DFT results

[PBEsol+DMFT] Co2Al5 [R-3m], (11-20) surface, 4.1 Å film: highest long-lived on-site d-electron moment in the paramagnetic (PM) phase = 0.850 μ_B, maximum equal-time d-shell moment = 1.516 μ_B, mass enhancement m*/m = 2.904
[PBEsol] Sr2GeO4 [P21/m], (110) surface, 7.9 Å film: calculated band gap E_g = 2.64 eV
[BEEF-vdW] tetragonal Sr2ScO3Cl [P4/nmm, No. 129] (remark: doubtful: it includes the strain energy of another functional's geometry): formation energy = -3.14 eV per atom
[r²SCAN+rVV10] cubic LaAg4Zn [F-43m, No. 216], Au_Ag center, substituted fraction x = 1/16: substitution energy E_sub = -0.58 eV
[LAK] trigonal SrCaSi4 [P-3m1, No. 164], Cd_Ca center, substituted fraction x = 1/4 (remark: doubtful): substitution energy E_sub = 2.24 eV
[BEEF-vdW] monoclinic Nb2VSe4(0 1 0) slab [C2/m, No. 12], thickness t = 8.6 Å (remark: not the ground state): density of states within about 0.2 eV of the Fermi energy = 0.517 states/eV per atom, spin polarization ratio near the Fermi energy = 40.12 %, largest local magnetic moment (spin contribution) = 2.313 μ_B
[rMS-RPBEl] orthorhombic Ti2PtAl3(0 1 0) slab [Cmmm, No. 65], thickness t = 12.0 Å: calculated band gap E_g = 0.00 eV
[r²SCAN+rVV10] tetragonal ZrGeO4 [I4_1/amd, No. 141]: formation energy = -2.84 eV per atom
[HSE06] theta-Al2Cu [I4/mcm], Ni substituting for Al, 6.25% Ni: density of states within about 0.4 eV of the Fermi energy = 0.277 states/eV per atom
[HSE06] 9R-BaGeO3: calculated band gap E_g = 3.77 eV
[PET-OMAD-S (machine-learned potential)] monoclinic Cd3Zn3S4Se2(1 0 0) slab [C2, No. 5], thickness t = 18.1 Å: surface energy σ = 0.38 J/m^2
[HSE06] monoclinic BaH2O7Br2 [C2/c, No. 15], Vac_Br (q = 0) center, relative to the pure elements, supercell of 24 atoms: ΔE_f = 0.87 eV
[PET-OMat-S (machine-learned potential)] cubic Sr2MgAg [Fm-3m, No. 225], Cd_Mg center, substituted fraction x = 1/8: substitution energy E_sub = -0.64 eV
[HSEsol] cubic SrPd4In [F-43m, No. 216]: K_0 = 115 GPa
[SOGGA] tetragonal K2Na2SSe [P4mm, No. 99], Te_S center, substituted fraction x = 1/4: calculated max. energy gap near E_F = 2.083 eV, calculated energy gap between occupied and unoccupied states = 2.083 eV
[MACE-MPA-0 (machine-learned potential)] monoclinic SnGeTe [P2_1/m, No. 11] (remark: doubtful: it includes the strain energy of another functional's geometry): enthalpy of mixing ΔH_mix from the Cmcm end members Sn2Te and Ge2Te = 58.90 meV/atom